formula & symmetry & system & theory & first-shell Y bond distance (max.) [Å] & average Poisson strain [%] \\
\hline
YPb$_{2}$TaO$_{6}$ & Amm2 & +3% uniaxial strain along [010] & GGA-PBE & 2.388 & -0.631 \\